DFT results

aqueous cleavage of the Sn-O bond of Sn(CH3)(OH)2-OSn(OH)2CH3 (a cluster model of a tin-oxo resist) by water, hydrolysis pathway, in pure water, 3 extra water molecules treated explicitly by r2SCAN-D4/SMD//B3LYP-D4 (remark: this method missed its lab check; includes the metal's uptake of water; the metal may hold too few waters; forms with a further bridge, which can be much lower, were left out) → reactant-complex free energy at 25 °C, referenced to the free reactants -2.6 kJ mol⁻¹, free energy change from the separate reactants to the Sn-O bond-breaking transition state at 25 °C 12.6 kJ mol⁻¹, Gibbs free energy of the product complex relative to the separated reactants at 25 °C 2.7 kJ mol⁻¹
aqueous cleavage of the Si-O bond of Si(CH(CH3)2)(OH)2-OSiH3 (a cluster model of a low-k film or a silane's monolayer) by water (helped by H3PO4), 3 added explicit waters, c(etchant) = 1 mol/L, along the associative path by ωB97M-V/C-PCM//B3LYP-D4 (remark: this method missed its lab check) → reactant-complex free energy at 25 °C, referenced to the free reactants 11.1 kJ mol⁻¹, G(TS1) − G(separated reactants) for Si–O bond formation with H transfer at 25 °C 111.1 kJ mol⁻¹, free energy of the adduct intermediate relative to the isolated reactants at 25 °C 103.8 kJ mol⁻¹, Gibbs free energy of the product complex relative to the separated reactants at 25 °C 57.7 kJ mol⁻¹
breaking of the Ge-H bond by aqueous HF2⁻ in germanium modeled as the cluster GeH(GeH3)2-H, explicit solvation by 6 extra waters, 1 molar etchant, direct channel, not via an adduct by ωB97M-V/C-PCM//B3LYP-D4 (remark: this method missed its lab check) → reactant-complex free energy at 25 °C, referenced to the free reactants 39.4 kJ mol⁻¹, Gibbs free energy of activation for Ge–F bond formation, Ge–H bond cleavage and H transfer at 25 °C relative to the separated reactants 143.6 kJ mol⁻¹, Gibbs free energy of the product complex relative to the separated reactants at 25 °C 24.5 kJ mol⁻¹
aqueous cleavage of the Si-O bond of Si(CH=CH2)(OH)2-OSiH3 (a cluster model of a low-k film or a silane's monolayer) by water, model with 3 extra explicit waters, reacting associatively in pure water by PBE0-D3(BJ)/SMD//B3LYP-D4 (remark: this method missed its lab check) → reactant-complex free energy at 25 °C, referenced to the free reactants 7.0 kJ mol⁻¹, free energy of the adduct intermediate relative to the isolated reactants at 25 °C 93.9 kJ mol⁻¹, Gibbs free energy of the product complex relative to the separated reactants at 25 °C 20.0 kJ mol⁻¹
aqueous cleavage of the Si-O bond of Si(OH)2-O in the ring Si(OH)2O(Si(OH)2O) (a cluster model of strained SiO2) by H3PO4, 3 added explicit waters, c(etchant) = 1 mol/L, along the associative path by ωB97M-V/SMD//B3LYP-D4 (remark: this method missed its lab check) → reactant-complex free energy at 25 °C, referenced to the free reactants 19.4 kJ mol⁻¹, G_rel of the 1st intermediate (adduct, T = 25 °C, referenced to separated reactants) 4.3 kJ mol⁻¹, free energy of the hydrogen-transfer transition state TS2 with respect to the isolated reactants at 25 °C 9.2 kJ mol⁻¹, ΔG of the second intermediate vs. separated reactants (adduct, 25 °C) 6.7 kJ mol⁻¹, relative Gibbs energy of transition state 3 (Si-O cleavage and 3 H transfers, separated reactants = 0, 25 °C) 19.7 kJ mol⁻¹, Gibbs free energy of the product complex relative to the separated reactants at 25 °C -66.2 kJ mol⁻¹
F⁻-induced Ge–O bond scission in the GeO2 model cluster Ge(OH)3-OGeH3 in water, 3 added explicit waters, c(etchant) = 1 mol/L, along the associative path by ωB97M-V/C-PCM//B3LYP-D4 (remark: this method missed its lab check) → reactant-complex free energy at 25 °C, referenced to the free reactants 15.9 kJ mol⁻¹, ΔG‡(TS1) vs. separated reactants (Ge–F formation, 25 °C) 22.8 kJ mol⁻¹, G_rel of the 1st intermediate (adduct, T = 25 °C, referenced to separated reactants) 0.5 kJ mol⁻¹, Gibbs free energy of TS2 (2 H transfers) relative to the separated reactants at 25 °C 62.2 kJ mol⁻¹, ΔG of the second intermediate vs. separated reactants (adduct, 25 °C) 58.9 kJ mol⁻¹, G_rel of the 3rd TS (Ge-O bond-breaking step, T = 25 °C, zero at isolated reactants) 59.4 kJ mol⁻¹
the aqueous cleavage of the Zr-N bond of ZrF3-NHZr(OH)3 (a cluster model of the oxidised surface of a nitride of Zr) by F⁻, 3 further explicit waters, etchant at 1 mol/L, a path on which the metal first binds the new group by PBE0-D3(BJ)/SMD//B3LYP-D4 (remark: this method missed its lab check; includes the metal's uptake of water; the metal may hold too few waters; forms with a further bridge, which can be much lower, were left out) → reactant-complex free energy at 25 °C, referenced to the free reactants -122.6 kJ mol⁻¹, ΔG‡(TS1) vs. separated reactants (Zr–F formation, 25 °C) -102.8 kJ mol⁻¹, relative free energy of the pre-cleavage intermediate carrying a new non-aqua ligand on the metal (25 °C, sum of isolated reactants set to zero) -174.1 kJ mol⁻¹, Gibbs free energy change ΔG on going from the separated reactants to the second TS (Zr–N scission) at 25 °C -96.8 kJ mol⁻¹, Gibbs free energy of the product complex relative to the separated reactants at 25 °C -198.8 kJ mol⁻¹
Si–O bond cleavage in Si(OSiH3)2(OH)-OH (a cluster model of SiO2) by HF in aqueous solution, 3 added explicit waters, c(etchant) = 1 mol/L, along the associative path by ωB97M-V/C-PCM//B3LYP-D4 (remark: this method missed its lab check) → reactant-complex free energy at 25 °C, referenced to the free reactants 24.8 kJ mol⁻¹, G(TS1) − G(separated reactants) for Si–F bond formation with H transfer at 25 °C 64.3 kJ mol⁻¹, G_rel of the 1st intermediate (adduct, T = 25 °C, referenced to separated reactants) 49.5 kJ mol⁻¹, Gibbs free energy of TS2 (2 H transfers) relative to the separated reactants at 25 °C 66.8 kJ mol⁻¹, ΔG of the second intermediate vs. separated reactants (adduct, 25 °C) 24.0 kJ mol⁻¹, G_rel of the 3rd TS (Si-O bond-breaking step, T = 25 °C, zero at isolated reactants) 34.9 kJ mol⁻¹
the aqueous cleavage of the Si-O bond of Si(OSiH3)2F-OSiH3 (a cluster model of SiO2) by acid hydrolysis with H3O⁺, 3 further explicit waters, etchant at 1 mol/L, associative path by ωB97M-V/SMD//B3LYP-D4 (remark: this method missed its lab check; probably too high, as the hydronium must stay beside the bond) → reactant-complex free energy at 25 °C, referenced to the free reactants 39.0 kJ mol⁻¹, ΔG‡(TS1) vs. separated reactants (Si–O formation, 25 °C) 75.4 kJ mol⁻¹, free energy of the adduct intermediate relative to the isolated reactants at 25 °C 73.7 kJ mol⁻¹, free energy of the second transition state (Si–O bond breaking and 2 hydrogen transfers) with respect to the isolated reactants at 25 °C 102.7 kJ mol⁻¹, Gibbs free energy of the product complex relative to the separated reactants at 25 °C 56.2 kJ mol⁻¹
Si–O bond cleavage in Si(OH)3-OSi(OH)F2 (a cluster model of SiO2) by HF2⁻ in aqueous solution, 3 added explicit waters, c(etchant) = 1 mol/L, along the associative path by LC-ωPBE-D3(BJ)/SMD//B3LYP-D4 (remark: this method missed its lab check) → reactant-complex free energy at 25 °C, referenced to the free reactants -0.6 kJ mol⁻¹, ΔG‡(TS1) vs. separated reactants (Si–F formation, 25 °C) 30.3 kJ mol⁻¹, free energy of the adduct intermediate relative to the isolated reactants at 25 °C 10.8 kJ mol⁻¹, G_rel of transition state 2 (H transfer and Si–O bond rupture, 25 °C, zero at the isolated reactants) 38.9 kJ mol⁻¹, Gibbs free energy of the product complex relative to the separated reactants at 25 °C -5.9 kJ mol⁻¹
rupture of the silicon–carbon bond of the low-k organosilicate model compound Si(OSiH3)2(OH)-CH3 by the F⁻ anion in an aqueous medium, 3 added explicit waters, c(etchant) = 1 mol/L, along the associative path by ωB97M-V/C-PCM//B3LYP-D4 (remark: this method missed its lab check) → reactant-complex free energy at 25 °C, referenced to the free reactants 26.5 kJ mol⁻¹, ΔG‡(TS1) vs. separated reactants (Si–F formation, 25 °C) 52.9 kJ mol⁻¹, free energy of the adduct intermediate relative to the isolated reactants at 25 °C 40.2 kJ mol⁻¹, ΔG_TS2 relative to the free reactants (Si-C breaking with H transfer, T = 25 °C) 164.2 kJ mol⁻¹, Gibbs free energy of the product complex relative to the separated reactants at 25 °C -57.1 kJ mol⁻¹
Ga–As bond cleavage in Ga(OH)2(H2O)-AsH2 (a cluster model of GaAs) by H3PO4 in aqueous solution, 1 M etchant, 2 more waters treated explicitly, bond from the metal to the incoming group forms first by r2SCAN-D4/SMD//B3LYP-D4 (remark: this method missed its lab check; includes the metal's uptake of water; the metal may hold too few waters) → reactant-complex free energy at 25 °C, referenced to the free reactants -34.3 kJ mol⁻¹, ΔG‡(TS1) vs. separated reactants (Ga–O formation, 25 °C) 3.2 kJ mol⁻¹, free energy of intermediate 1 (bond not yet cleaved, new ligand other than water bound to the metal) at 25 °C with respect to the separated reactants -41.4 kJ mol⁻¹, Gibbs free energy of TS2 (2 H transfers) relative to the separated reactants at 25 °C 13.5 kJ mol⁻¹, G(INT2) − G(separated reactants) at 25 °C (bond intact, new non-aqua ligand on the metal) -19.8 kJ mol⁻¹, Gibbs free energy of the product complex relative to the separated reactants at 25 °C -19.7 kJ mol⁻¹
aqueous cleavage of the Si-O bond of Si(OH)3-OH by HF with acetic acid, 3 extra explicit H2O, [preassociated etchant] = 1 M, associative mechanism by PBE0-D3(BJ)/SMD//B3LYP-D4 (remark: this method missed its lab check) → reactant-complex free energy at 25 °C, referenced to the free reactants 14.6 kJ mol⁻¹, ΔG‡(TS1) vs. separated reactants (Si–F formation, 25 °C) 47.4 kJ mol⁻¹, G_rel of the 1st intermediate (adduct, T = 25 °C, referenced to separated reactants) 30.9 kJ mol⁻¹, ΔG of the second intermediate vs. separated reactants (adduct, 25 °C) 17.0 kJ mol⁻¹, ΔG(separated reactants → adduct IM3) at 25 °C 16.7 kJ mol⁻¹, G_rel of the 3rd TS (Si-O bond-breaking step, T = 25 °C, zero at isolated reactants) 26.8 kJ mol⁻¹
NH3-aided reaction of Si(NH2)3-N(SiH3)2 (SiN cluster model) with liquid water to break the Si-N bond, 3 added explicit waters, c(etchant) = 1 mol/L, along the associative path by ωB97M-V/C-PCM//B3LYP-D4 (remark: this method missed its lab check) → reactant-complex free energy at 25 °C, referenced to the free reactants 34.1 kJ mol⁻¹, G(TS1) − G(separated reactants) for Si–O bond formation with H transfer at 25 °C 82.7 kJ mol⁻¹, G_rel of the 1st intermediate (adduct, T = 25 °C, referenced to separated reactants) 77.0 kJ mol⁻¹, free energy of the hydrogen-transfer transition state TS2 with respect to the isolated reactants at 25 °C 86.9 kJ mol⁻¹, ΔG of the second intermediate vs. separated reactants (adduct, 25 °C) 21.6 kJ mol⁻¹, ΔG(separated reactants → adduct IM3) at 25 °C 57.8 kJ mol⁻¹
Si–Si bond cleavage in the silicon cluster model Si(SiH3)F2-SiH3 by OH⁻ in the presence of N(CH3)4⁺ in aqueous solution, 3 extra explicit H2O, [preassociated etchant] = 1 M, associative mechanism by PBE0-D3(BJ)/SMD//B3LYP-D4 (remark: this method missed its lab check) → reactant-complex free energy at 25 °C, referenced to the free reactants 28.4 kJ mol⁻¹, free energy of the adduct intermediate relative to the isolated reactants at 25 °C -51.3 kJ mol⁻¹, Gibbs energy ΔG of the second TS (silicon–silicon bond cleavage and hydrogen transfer) relative to the separate reactants at 25 °C -9.2 kJ mol⁻¹, Gibbs free energy of the product complex relative to the separated reactants at 25 °C -144.3 kJ mol⁻¹
the aqueous cleavage of the Al-O bond of Al(OH)2(H2O)-OAl(OH)2(H2O) (a cluster model of Al2O3) by HBr, 3 further explicit waters, etchant at 1 mol/L, its parts already together, direct path with no adduct by LC-ωPBE-D3(BJ)/SMD//B3LYP-D4 (remark: this method missed its lab check; includes the metal's uptake of water; the metal may hold too few waters; forms with a further bridge, which can be much lower, were left out) → reactant-complex free energy at 25 °C, referenced to the free reactants -32.0 kJ mol⁻¹, G(TS) − G(separated reactants) at 25 °C for forming Al-Br and breaking Al-O 15.9 kJ mol⁻¹, Gibbs free energy of the product complex relative to the separated reactants at 25 °C -0.4 kJ mol⁻¹
breaking of the Ge-H bond by aqueous OH⁻ in germanium modeled as the cluster Ge(GeH3)2F-H, 3 added explicit waters, c(etchant) = 1 mol/L, along the associative path by ωB97M-V/SMD//B3LYP-D4 (remark: this method missed its lab check) → reactant-complex free energy at 25 °C, referenced to the free reactants 32.9 kJ mol⁻¹, relative Gibbs free energy of TS1 (Ge-O bond forming and 2 H transfers, 25 °C, separated reactants set to zero) 37.1 kJ mol⁻¹, G_rel of the 1st intermediate (adduct, T = 25 °C, referenced to separated reactants) -4.7 kJ mol⁻¹, Gibbs free energy of the second intermediate (bond cleaved, new group on the central atom) relative to the separated reactants at 25 °C 87.1 kJ mol⁻¹, free energy of the H-transfer transition state TS3 relative to the isolated reactants at 25 °C 89.6 kJ mol⁻¹, Gibbs free energy of the product complex relative to the separated reactants at 25 °C -27.9 kJ mol⁻¹
Si(CH3)3–OSiH3 + H2SO4 (aqueous Si–O cleavage, low-k organosilicate cluster model), 3 additional explicit water molecules, 1 M preassociated etchant, direct pathway without adduct formation by PBE0-D3(BJ)/SMD//B3LYP-D4 (remark: this method missed its lab check) → reactant-complex free energy at 25 °C, referenced to the free reactants 20.2 kJ mol⁻¹, G(TS) − G(separated reactants) at 25 °C for forming Si-O, breaking Si-O and transferring 2 H 98.7 kJ mol⁻¹, Gibbs free energy of the product complex relative to the separated reactants at 25 °C 22.1 kJ mol⁻¹
Ge–O bond cleavage in GeH2(SiH3)-OH (a cluster model of SiGe) by H3PO4 in aqueous solution, 3 added explicit waters, c(etchant) = 1 mol/L, along the associative path by PBE0-D3(BJ)/SMD//B3LYP-D4 (remark: this method missed its lab check) → reactant-complex free energy at 25 °C, referenced to the free reactants 11.5 kJ mol⁻¹, G(TS1) − G(separated reactants) for Ge–O bond formation with H transfer at 25 °C 44.8 kJ mol⁻¹, free energy of the adduct intermediate relative to the isolated reactants at 25 °C 13.0 kJ mol⁻¹, Gibbs free energy of the product complex relative to the separated reactants at 25 °C -6.5 kJ mol⁻¹
aqueous cleavage of the Ge-Ge bond of Ge(GeH3)(OH)2-GeH3 (a cluster model of germanium) by water (helped by ethylenediamine), 3 added explicit waters, c(etchant) = 1 mol/L, along the associative path by r2SCAN-D4/SMD//B3LYP-D4 (remark: this method missed its lab check) → reactant-complex free energy at 25 °C, referenced to the free reactants 9.7 kJ mol⁻¹, G_rel of the 1st intermediate (adduct, T = 25 °C, referenced to separated reactants) 44.6 kJ mol⁻¹, free energy of the Ge–Ge cleavage transition state TS2 at 25 °C relative to the reactants at infinite separation 74.1 kJ mol⁻¹, Gibbs free energy of the second intermediate (bond cleaved, new group on the central atom) relative to the separated reactants at 25 °C 56.4 kJ mol⁻¹, free energy of the H-transfer transition state TS3 relative to the isolated reactants at 25 °C 69.3 kJ mol⁻¹, Gibbs free energy of the product complex relative to the separated reactants at 25 °C 2.9 kJ mol⁻¹
the aqueous cleavage of the Si-N bond of Si(NH2)2F-NH2 (a cluster model of silicon nitride) by HF2⁻, 3 further explicit waters, etchant at 1 mol/L, associative path by ωB97M-V/SMD//B3LYP-D4 (remark: this method missed its lab check) → reactant-complex free energy at 25 °C, referenced to the free reactants 33.0 kJ mol⁻¹, ΔG‡(TS1) vs. separated reactants (Si–F formation, 25 °C) 39.1 kJ mol⁻¹, G_rel of the 1st intermediate (adduct, T = 25 °C, referenced to separated reactants) -32.4 kJ mol⁻¹, ΔG of the second intermediate vs. separated reactants (adduct, 25 °C) -33.0 kJ mol⁻¹, Gibbs free energy change ΔG on going from the separated reactants to the second TS (Si–N scission) at 25 °C -11.9 kJ mol⁻¹, Gibbs free energy of the product complex relative to the separated reactants at 25 °C -67.0 kJ mol⁻¹
Si–O bond cleavage in Si(OH)2F-OSi(OH)3 (a cluster model of SiO2) by HCl in aqueous solution, 3 extra explicit H2O, [preassociated etchant] = 1 M, associative mechanism by r2SCAN-D4/SMD//B3LYP-D4 (remark: this method missed its lab check) → reactant-complex free energy at 25 °C, referenced to the free reactants -5.5 kJ mol⁻¹, free energy of the adduct intermediate relative to the isolated reactants at 25 °C 74.6 kJ mol⁻¹, Gibbs free energy change ΔG on going from the separated reactants to the second TS (Si–O scission) at 25 °C 85.9 kJ mol⁻¹, Gibbs free energy of the product complex relative to the separated reactants at 25 °C 59.1 kJ mol⁻¹
the aqueous cleavage of the Nb-O bond of NbO(OH)2-ONbO(OH)2 (a cluster model of Nb2O5) by HF2⁻, 3 further explicit waters, etchant at 1 mol/L, a path on which the metal first binds the new group by ωB97M-V/SMD//B3LYP-D4 (remark: this method missed its lab check; includes the metal's uptake of water; the metal may hold too few waters; forms with a further bridge, which can be much lower, were left out) → reactant-complex free energy at 25 °C, referenced to the free reactants -9.2 kJ mol⁻¹, free energy of intermediate 1 (bond not yet cleaved, new ligand other than water bound to the metal) at 25 °C with respect to the separated reactants -68.0 kJ mol⁻¹, ΔG‡(TS2) with respect to the separated reactants for Nb–F bond formation at 25 °C -27.2 kJ mol⁻¹, G(INT2) − G(separated reactants) at 25 °C (bond intact, new non-aqua ligand on the metal) -92.2 kJ mol⁻¹, free energy of the H-transfer transition state TS3 relative to the isolated reactants at 25 °C -46.0 kJ mol⁻¹, G(INT3) − G(separated reactants) at 25 °C with the bond intact and a new non-water group bound to the metal -68.5 kJ mol⁻¹
the aqueous cleavage of the In-P bond of InCl2(H2O)-PH2 (a cluster model of InP) by water, 3 further explicit waters, in pure water, hydrolysis by ωB97M-V/C-PCM//B3LYP-D4 (remark: this method missed its lab check; includes the metal's uptake of water; the metal may hold too few waters) → reactant-complex free energy at 25 °C, referenced to the free reactants 0.1 kJ mol⁻¹, TS1 Gibbs energy minus the sum of the isolated reactant Gibbs energies (H transfer, T = 25 °C) 79.5 kJ mol⁻¹, free energy of the intermediate with respect to the isolated reactants at 25 °C (bond unbroken, no new group on the metal center except water) 13.5 kJ mol⁻¹, Gibbs free energy change ΔG on going from the separated reactants to the second TS (In–P scission) at 25 °C 27.7 kJ mol⁻¹, Gibbs free energy of the product complex relative to the separated reactants at 25 °C 25.0 kJ mol⁻¹
HF2⁻-induced cleavage in water of the Si–Ge bond in a Si(OSiH3)3-GeH3 cluster representing SiGe below its native oxide layer, 3 added explicit waters, c(etchant) = 1 mol/L, along the associative path by r2SCAN-D4/SMD//B3LYP-D4 (remark: this method missed its lab check) → reactant-complex free energy at 25 °C, referenced to the free reactants 33.9 kJ mol⁻¹, ΔG‡(TS1) vs. separated reactants (Si–F formation, 25 °C) 41.2 kJ mol⁻¹, G_rel of the 1st intermediate (adduct, T = 25 °C, referenced to separated reactants) 29.9 kJ mol⁻¹, Gibbs free energy change ΔG on going from the separated reactants to the second TS (Si–Ge scission) at 25 °C 55.5 kJ mol⁻¹, Gibbs free energy of the second intermediate (bond cleaved, new group on the central atom) relative to the separated reactants at 25 °C 21.3 kJ mol⁻¹, relative free energy of TS3 (2 H transfers, 25 °C, isolated reactants = 0) 20.0 kJ mol⁻¹
Si–Si scission by aqueous HF/CH3COOH in SiH2(SiH3)-SiH3 (Si cluster model), 3 extra explicit H2O, [preassociated etchant] = 1 M, associative mechanism by r2SCAN-D4/SMD//B3LYP-D4 (remark: this method missed its lab check) → reactant-complex free energy at 25 °C, referenced to the free reactants 33.1 kJ mol⁻¹, free energy of the adduct intermediate relative to the isolated reactants at 25 °C 83.1 kJ mol⁻¹, Gibbs energy ΔG of the second TS (silicon–silicon bond cleavage and hydrogen transfer) relative to the separate reactants at 25 °C 102.1 kJ mol⁻¹, Gibbs free energy of the product complex relative to the separated reactants at 25 °C -37.8 kJ mol⁻¹
the aqueous cleavage of the Y-O bond of Y(OH)2(H2O)-OSi(OH)3 (a cluster model of a silicate of Y) by HCl, 3 further explicit waters, etchant at 1 mol/L, its parts already together, a path on which the metal first binds the new group by r2SCAN-D4/SMD//B3LYP-D4 (remark: this method missed its lab check; includes the metal's uptake of water; the metal may hold too few waters; forms with a further bridge, which can be much lower, were left out) → reactant-complex free energy at 25 °C, referenced to the free reactants -99.8 kJ mol⁻¹, ΔG‡(TS1) vs. separated reactants (Y–Cl formation, 25 °C) -86.8 kJ mol⁻¹, relative free energy of the pre-cleavage intermediate carrying a new non-aqua ligand on the metal (25 °C, sum of isolated reactants set to zero) -101.4 kJ mol⁻¹, Gibbs free energy change ΔG on going from the separated reactants to the second TS (Y–O scission) at 25 °C -68.7 kJ mol⁻¹, Gibbs free energy of the product complex relative to the separated reactants at 25 °C -76.8 kJ mol⁻¹
the aqueous cleavage of the Al-N bond of Al(OH)2(H2O)-NHAl(OH)2(H2O) (a cluster model of AlN) by OH⁻, 3 further explicit waters, etchant at 1 mol/L, hydrolysis by ωB97M-V/SMD//B3LYP-D4 (remark: this method missed its lab check; includes the metal's uptake of water; the metal may hold too few waters; forms with a further bridge, which can be much lower, were left out) → reactant-complex free energy at 25 °C, referenced to the free reactants -56.5 kJ mol⁻¹, free energy change from the separate reactants to the Al-N bond-breaking transition state at 25 °C -7.0 kJ mol⁻¹, Gibbs free energy of the product complex relative to the separated reactants at 25 °C -86.4 kJ mol⁻¹
the aqueous cleavage of the B-O bond of [BF3-OH]⁻ by HF, 3 further explicit waters, etchant at 1 mol/L, direct path with no adduct by DLPNO-CCSD(T)/CBS//B3LYP-D4 plus ωB97M-V/SMD solvation (remark: this method missed its lab check) → reactant-complex free energy at 25 °C, referenced to the free reactants 17.0 kJ mol⁻¹, G(TS) − G(separated reactants) at 25 °C for forming B-F and breaking B-O 107.0 kJ mol⁻¹, Gibbs free energy of the product complex relative to the separated reactants at 25 °C -8.9 kJ mol⁻¹
bond-breaking attack by aqueous OH⁻, with N(CH3)4⁺ present, on the Si–O bond of the low-k SiOCH model cluster Si(CH3)3–OSiH3, 3 extra explicit H2O, [preassociated etchant] = 1 M, associative mechanism by PBE0-D3(BJ)/SMD//B3LYP-D4 (remark: this method missed its lab check) → reactant-complex free energy at 25 °C, referenced to the free reactants 23.5 kJ mol⁻¹, ΔG‡(TS1) vs. separated reactants (Si–O formation, 25 °C) 74.0 kJ mol⁻¹, free energy of the adduct intermediate relative to the isolated reactants at 25 °C 59.8 kJ mol⁻¹, Gibbs free energy change ΔG on going from the separated reactants to the second TS (Si–O scission) at 25 °C 66.8 kJ mol⁻¹, Gibbs free energy of the product complex relative to the separated reactants at 25 °C -8.2 kJ mol⁻¹
oxidation of the Si–Sn bond in the SiGeSn cluster model SiH2(OH)-SnH3 by H2O2 in aqueous solution, 1 M etchant, +3 explicit H2O, multi-step oxidation by r2SCAN-D4/SMD//B3LYP-D4 (remark: this method missed its lab check) → reactant-complex free energy at 25 °C, referenced to the free reactants 17.8 kJ mol⁻¹, ΔG_TS1 vs. isolated reactants (Si-O forms, Si-Sn breaks, H transfer, 25 °C) 45.0 kJ mol⁻¹, G_rel of the intermediate after bond scission and attachment of a new group to the center (25 °C, reference: separated reactants) 37.1 kJ mol⁻¹, Gibbs energy of the second transition state relative to the separated reactants (Sn-O forms, O-O breaks and H transfer, 25 °C) 49.0 kJ/mol, Gibbs free energy of the product complex relative to the separated reactants at 25 °C -440.4 kJ mol⁻¹
acid hydrolysis of the Ge–O bond in the GeO2 cluster model GeCl2(OH)-OGeH3 by aqueous H3O⁺, 3 added explicit waters, c(etchant) = 1 mol/L, along the associative path by LC-ωPBE-D3(BJ)/SMD//B3LYP-D4 (remark: this method missed its lab check) → reactant-complex free energy at 25 °C, referenced to the free reactants 32.0 kJ mol⁻¹, ΔG‡(TS1) vs. separated reactants (Ge–O formation, 25 °C) 56.1 kJ mol⁻¹, G_rel of the 1st intermediate (adduct, T = 25 °C, referenced to separated reactants) 56.2 kJ mol⁻¹, ΔG of the second intermediate vs. separated reactants (adduct, 25 °C) 49.9 kJ mol⁻¹, ΔG(separated reactants → adduct IM3) at 25 °C 46.0 kJ mol⁻¹, ΔG(TS4) vs. separated reactants (Ge–O cleavage, 25 °C) 62.5 kJ mol⁻¹